| crystal | space group | system | method | DOS within ~0.4 eV of E_F [states/eV per atom] |
|---|---|---|---|---|
| Sc-Ag-Ga compound Sc2AgGa2 | P4/mbm | neutral missing Sc atom (V_Sc), 30-atom supercell | r²SCAN | 0.627 |